Calculated properties

At the r2SCAN level, cubic Ir [Fm3̄m, No. 225] (uniaxial deformation normal to the (110) planes, Poisson effect suppressed) (remark: past the first instability in r2SCAN) shows a true tensile stress σ at ε = 12% of 44.0 GPa, a true tensile stress σ at ε = 15% of 45.8 GPa, a true tensile stress σ at ε = 18% of 45.5 GPa and a true tensile stress σ at ε = 21% of 43.8 GPa.
At the r2SCAN level, cubic NiAl [Pm3̄m, No. 221] (pulled along [100] under a steady isostatic pressure of 4 GPa, otherwise free to deform, stress and strain zeroed after pressurization) shows a true tensile stress σ at ε = 15% of 9.88 GPa, a true tensile stress σ at ε = 17.5% of 11.0 GPa, a true tensile stress σ at ε = 20% of 12.2 GPa, a true tensile stress σ at ε = 22.5% of 13.4 GPa, a true tensile stress σ at ε = 25% of 15.4 GPa and a true tensile stress σ at ε = 27.5% of 18.0 GPa.
At the RPBE level, cubic Cu [Fm3̄m, No. 225] (uniaxial deformation normal to the (100) planes, Poisson effect suppressed) (remark: past the first instability in r2SCAN) shows a true tensile stress σ at ε = 18% of 17.5 GPa, a true tensile stress σ at ε = 21% of 18.8 GPa, a true tensile stress σ at ε = 24% of 19.7 GPa, a true tensile stress σ at ε = 27% of 20.3 GPa, a true tensile stress σ at ε = 30% of 20.6 GPa and a true tensile stress σ at ε = 33% of 20.7 GPa.
At the RPBE level, cubic C [Fd3̄m, No. 227] (stretched along [100] with all other stress components relaxed to a constant 2 GPa hydrostatic tension, stress and strain in excess of their hydrostatic values) shows a true tensile stress σ at ε = 15% of 124.9 GPa, a true tensile stress σ at ε = 17.5% of 139.7 GPa, a true tensile stress σ at ε = 20% of 152.4 GPa, a true tensile stress σ at ε = 22.5% of 163.3 GPa, a true tensile stress σ at ε = 25% of 172.5 GPa and a true tensile stress σ at ε = 27.5% of 179.8 GPa.
At the r2SCAN level, cubic Si [Fd3̄m, No. 227] (pulled along [100] under a steady isostatic pressure of 4 GPa, otherwise free to deform, stress and strain zeroed after pressurization) shows a true tensile stress σ at ε = 15% of 22.9 GPa, a true tensile stress σ at ε = 17.5% of 26.4 GPa, a true tensile stress σ at ε = 20% of 29.5 GPa, a true tensile stress σ at ε = 22.5% of 31.7 GPa, a true tensile stress σ at ε = 25% of 32.7 GPa and a true tensile stress σ at ε = 27.5% of 32.1 GPa.
According to r2SCAN, cubic InP [F4̄3m, No. 216] (pulled along [111] under a steady isostatic pressure of 4 GPa, otherwise free to deform, stress and strain zeroed after pressurization) has a true tensile stress σ at ε = 1% of 1.19 GPa, a true tensile stress σ at ε = 2.5% of 3.00 GPa, a true tensile stress σ at ε = 5% of 5.97 GPa, a true tensile stress σ at ε = 7.5% of 8.92 GPa, a true tensile stress σ at ε = 10% of 11.6 GPa and a true tensile stress σ at ε = 12.5% of 14.0 GPa.
According to r2SCAN, cubic Ta [Im3̄m, No. 229] (under uniaxial tension along [111], all other stress components relaxed) (remark: the structure may change to another form before the highest stress; past the first instability in r2SCAN) has a true tensile stress σ at ε = 37.5% of 30.3 GPa, a true tensile stress σ at ε = 40% of 30.0 GPa and a true tensile stress σ at ε = 42.5% of 28.4 GPa.
At the r2SCAN level, W [Im-3m] (under a constant hydrostatic tension of 2 GPa, in tension along [111], other stresses relaxed, stress and strain counted from the hydrostatic state) shows a true tensile stress σ at ε = 15% of 32.8 GPa, a true tensile stress σ at ε = 17.5% of 36.0 GPa, a true tensile stress σ at ε = 20% of 38.6 GPa, a true tensile stress σ at ε = 22.5% of 40.7 GPa, a true tensile stress σ at ε = 25% of 41.7 GPa and a true tensile stress σ at ε = 27.5% of 41.1 GPa.
According to RPBE, cubic TiN [Fm3̄m, No. 225] (pulled along [100] under a steady isostatic pressure of 4 GPa, otherwise free to deform, stress and strain zeroed after pressurization) has a true tensile stress σ at ε = 1% of 5.15 GPa, a true tensile stress σ at ε = 2.5% of 11.7 GPa, a true tensile stress σ at ε = 5% of 20.2 GPa and a true tensile stress σ at ε = 7.5% of 26.2 GPa.
At the PBEsol level, hexagonal TaN [P6̄m2, No. 187] (isostructural with WC, tensile axis [0001], superposed isotropic tensile stress held at 2 GPa, remaining stresses relaxed, stress and strain with respect to the hydrostatically expanded crystal) shows a true tensile stress σ at ε = 15% of 83.8 GPa.
According to PBEsol, cubic RuAl [Pm3̄m, No. 221] (uniaxial deformation normal to the (100) planes, Poisson effect suppressed) has a true tensile stress σ at ε = 1.2% of 3.86 GPa, a true tensile stress σ at ε = 3% of 9.09 GPa, a true tensile stress σ at ε = 6% of 16.5 GPa, a true tensile stress σ at ε = 9% of 22.5 GPa, a true tensile stress σ at ε = 12% of 27.3 GPa and a true tensile stress σ at ε = 15% of 31.2 GPa.
According to RPBE, rhombohedral Al₂O₃ [R3̄c, No. 167] (corundum-type, [21̄1̄0] tensile loading, remaining stresses kept at zero) (remark: past the first instability in r2SCAN) has a true tensile stress σ at ε = 15% of 32.7 GPa, a true tensile stress σ at ε = 17.5% of 32.0 GPa and a true tensile stress σ at ε = 20% of 30.3 GPa.
According to r2SCAN, tetragonal WSi₂ [I4/mmm, No. 139] (C11b crystal, pulled along [001], hydrostatic confining pressure held at 8 GPa, other stresses relaxed, stress and strain exclude the hydrostatic preload) has a true tensile stress σ at ε = 1% of 5.82 GPa, a true tensile stress σ at ε = 2.5% of 13.7 GPa, a true tensile stress σ at ε = 5% of 24.5 GPa and a true tensile stress σ at ε = 7.5% of 32.7 GPa.
According to RPBE, Ru [P63/mmc] (in uniaxial strain normal to (10-10), lateral lattice held) (remark: past the first instability in r2SCAN) has a true tensile stress σ at ε = 15% of 41.8 GPa, a true tensile stress σ at ε = 18% of 43.3 GPa, a true tensile stress σ at ε = 21% of 43.2 GPa and a true tensile stress σ at ε = 24% of 42.0 GPa.
According to RPBE, an ordered alloy with Al on 1 of 4 Ga sites in GaAs [F-43m] (neutral Ga3AlAs4 cell of symmetry P-43m, in tension along [111], other stresses relaxed) has a true tensile stress σ at ε = 1% of 1.13 GPa, a true tensile stress σ at ε = 2.5% of 2.74 GPa, a true tensile stress σ at ε = 5% of 5.19 GPa, a true tensile stress σ at ε = 7.5% of 7.26 GPa, a true tensile stress σ at ε = 10% of 8.84 GPa and a true tensile stress σ at ε = 12.5% of 9.80 GPa.
According to r2SCAN, HfO2 [P21/c] (baddeleyite structure, axes a < b < c, β = 100°, in tension along [100], other stresses relaxed) has a true tensile stress σ at ε = 1% of 2.45 GPa, a true tensile stress σ at ε = 2.5% of 6.36 GPa, a true tensile stress σ at ε = 5% of 13.0 GPa, a true tensile stress σ at ε = 7.5% of 19.4 GPa, a true tensile stress σ at ε = 8.8% of 22.5 GPa and a true tensile stress σ at ε = 10% of 25.3 GPa.